Simulation summary

Formula	Symmetry	Theory	Bulk modulus [GPa]
hexagonal ordered Ti3Ga0.5Al0.5	P-6m2	r²SCAN	117